Simulation summary

r2SCAN+rVV10 run on tetragonal (P42/nmc) Hf0.5Zr0.5O2 with Al on 6.25% of the cation sites and H on 3.12% of the anion sites, stress-free, one quasi-random Hf15Zr15Al2O62H2 cell (remark: the tetragonal cell is distorted, and is tetragonal only on average) finished: Bader charge of Al (average) = 2.59 e, Bader charge of Hf (average) = 2.72 e, Bader charge of Zr (average) = 2.69 e, Bader charge of O (average) = -1.37 e, Bader charge of H (average) = -0.62 e
r2SCAN+rVV10 run on (Si, C)-codoped zb-Al0.75Sc0.25N (Si on 2.08% of cation sites, C on 2.08% of anion sites), unstressed, disorder represented by a single Al35Sc12SiCN47 quasirandom cell finished: Bader charge of Al (average) = 2.48 e, Bader charge of Sc (average) = 1.87 e, Bader charge of Si (average) = 3.05 e, Bader charge of N (average) = -2.33 e, Bader charge of C (average) = -2.99 e
r2SCAN+rVV10 run on NaCl-type Al0.67Sc0.33N with 4.17% Mg and 4.17% Si substitution on the cation sublattice, unstressed, disorder represented by a single Al28Sc16Si2Mg2N48 quasirandom cell finished: Bader charge of Al (average) = 2.52 e, Bader charge of Sc (average) = 1.89 e, Bader charge of Mg (average) = 1.71 e, Bader charge of Si (average) = 3.07 e, Bader charge of N (average) = -2.30 e
r2SCAN+rVV10 run on polar orthorhombic (Pca21) Hf0.5Zr0.5O2 with Al on 3.12% of the cation sites, Gd on 3.12% of the cation sites and compensating vacancies on 1.56% of the O sites, stress-free, one quasi-random Hf15Zr15AlGdO63 cell finished: Bader charge of Al (average) = 2.58 e, Bader charge of Hf (average) = 2.73 e, Bader charge of Zr (average) = 2.69 e, Bader charge of Gd (average) = 2.21 e, Bader charge of O (average) = -1.36 e
r2SCAN+rVV10 run on zinc-blende-type AlN alloyed with Ga and Lu at cation fractions of 4.17% and 4.17%, respectively, unstressed, disorder represented by a single Al44Ga2Lu2N48 quasirandom cell finished: Bader charge of Al (average) = 2.49 e, Bader charge of Lu (average) = 1.91 e, Bader charge of Ga (average) = 1.62 e, Bader charge of N (average) = -2.43 e
r2SCAN+rVV10 run on antipolar orthorhombic (Pbca) ZrO2 with Al on 12.5% of the cation sites and compensating vacancies on 3.12% of the O sites, clamped to the polar phase's (001) plane at -2% biaxial strain, in its own lowest orientation, one quasi-random Zr28Al4O62 cell finished: Bader charge of Al (average) = 2.59 e, Bader charge of Zr (average) = 2.68 e, Bader charge of O (average) = -1.38 e
r2SCAN+rVV10 run on layered hexagonal (held flat) AlN with Zn on 16.7% of the cation sites and Hf on 16.7% of the cation sites, clamped to the wurtzite phase's (0001) plane at -2% biaxial strain, one quasi-random Al32Zn8Hf8N48 cell finished: Bader charge of Al (average) = 2.51 e, Bader charge of Zn (average) = 1.09 e, Bader charge of Hf (average) = 2.32 e, Bader charge of N (average) = -2.25 e
r2SCAN+rVV10 run on strontium- and tin-codoped wurtzite AlN, with 25% and 25% of cation sites occupied, respectively, unstressed, disorder represented by a single Al24Sr12Sn12N48 quasirandom cell finished: Bader charge of Al (average) = 2.48 e, Bader charge of Sr (average) = 1.44 e, Bader charge of Sn (average) = 1.94 e, Bader charge of N (average) = -2.08 e
r2SCAN+rVV10 run on Ca/O co-doped Al0.75Sc0.25N (2.08% Ca on metal sites, 2.08% O on anion sites) constrained to the flat-layered hexagonal geometry, unstressed, disorder represented by a single Al35Sc12CaN47O quasirandom cell finished: Bader charge of Al (average) = 2.51 e, Bader charge of Sc (average) = 1.88 e, Bader charge of Ca (average) = 1.40 e, Bader charge of N (average) = -2.35 e, Bader charge of O (average) = -1.60 e